Computed values

formula & system & functional & remark & Gibbs energy of the seventh transition state relative to the separated reactants (Si-N breaks, 25 °C) [kJ/mol] & Gibbs energy of the product complex relative to the separated reactants (25 °C) [kJ/mol] \\
\hline
aqueous cleavage of the Si-N bond of the silicon oxynitride cluster model Si(OSiH₃)₂(NH₂)-NHSiH₃ by HF with H₃PO₄ & associative mechanism, 3 additional explicit waters, preformed etchant complex at 1 mol/L & LC-ωPBE-D3(BJ)/SMD//B3LYP-D4 & this method missed its lab check & -20.6 & -76.4 \\